formula & symmetry & theory & result \\
\hline
monoclinic Pb2InNpBr8 & P2/m & r2SCAN+rVV10 shifted to the HSE06 gap & 589 nm refractive index for polarization 33° off the c-axis 2.09; refractive index at 589 nm for light polarized at 32° to a 2.11; n (E ∥ b, λ = 589 nm) 2.15 \\
monoclinic LiY(CO3)2 & C2/c & r2SCAN shifted to the HSE06 gap & 589 nm refractive index for polarization 10° off the c-axis 1.62; n (E ∥ b, λ = 589 nm) 1.76; index of refraction at 589 nm approximately perpendicular to the bc-plane 1.79 \\
triclinic Sr2Bi3V3O14 & P-1 & r2SCAN & mean atomic volume 15.1 Å³ per atom \\
trigonal K2AgRhBr6 & P-3m1 & HSE06 & computed smallest direct gap 2.35 eV; computed E_gap with SO coupling 2.25 eV \\
orthorhombic BaPt2Ga4 & Immm & r2SCAN & elastic constant C11 202 GPa; elastic constant C12 100 GPa; elastic constant C13 37.5 GPa; elastic constant C22 135 GPa; elastic constant C23 39.7 GPa; elastic constant C33 152 GPa \\
rhombohedral AgAlSiO4 & R3c & r2SCAN & computed band gap 3.00 eV \\
Y2PdIn8 & P4/mmm & r2SCAN & density of states at the Fermi level 0.38 per eV per atom \\
Mg2TcO4 & Imm2 & r2SCAN shifted to the HSE06 gap & a-axis refractive index at 589 nm 2.42; n (E ∥ b, λ = 589 nm) 1.98; refractive index n_c at 589 nm 2.13 \\
monoclinic Rb3CeAc2O6 & C2/m & HSE06 & maximum magnitude of the atomic-sphere moment μ(Ce) 0.94 μ_B \\
orthorhombic Y3Pd5Si & Imma & r2SCAN & per-atom electron population of the occupied Y(4d) states 1.9; DOS-weighted average of E − E_F over occupied Y 4d states -2.44 eV; per-atom electron population of the occupied Pd(4d) states 9.3; DOS-weighted average of E − E_F over occupied Pd 4d states -3.35 eV; per-atom electron population of the occupied Si(3p) states 3.0; DOS-weighted average of E − E_F over occupied Si 3p states -3.73 eV \\
cubic TiMo3N4 & Pm-3m & r2SCAN & plasma frequency 6.07 eV; v_F,rms 5.11 ×10⁵ m/s; figure of merit ρ_0λ 7.56 ×10⁻¹⁶ Ω m²; transport spin polarization 4 % \\
tetragonal Ba5PdSe4 & I4/mmm & r2SCAN+rVV10 & mean atomic volume 35.6 Å³ per atom \\